DFT results

Within ωB97M-V/SMD//B3LYP-D4 with no outer waters, aqueous [Zn(C5H7NO4)(H2O)3] (trigonal bipyramidal, singlet, ligand bound by 1 amine N and 1 carboxyl O; ligand, in any protonation state: L-glutamate) is found to have an intrinsic atomic orbital (IAO) charge of the Zn atom of 1.56 e, an intrinsic atomic orbital charge on the L-glutamate ligand of -1.64 e, an IAO charge per coordinated H2O (avg.) of 0.03 e and a partial charge on the most positive H atom from intrinsic atomic orbital analysis of 0.440 e.